Computed values

Crystal	Space group	Functional	G [GPa]	Young's modulus [GPa]
MnK₂As₂O₇	#113	r2SCAN+U	19	50
NbFeSn	F-43m	DFT-r2SCAN	74	186
Sc₄KAs₃Te₂	#194	DFT-r2SCAN	37	91
Zn₁₁Li₁₃N₁₂	#25	DFT-r2SCAN	90	217